a-GaZnO_x (Ga:Zn = 1:1) | HSE06 (remark: a learned potential made the glass) | Ga-projected weight of the lowest unoccupied molecular orbital (LUMO): 23 % | Zn-projected weight of the lowest unoccupied molecular orbital (LUMO): 28 % | O-projected weight of the lowest unoccupied molecular orbital (LUMO): 50 %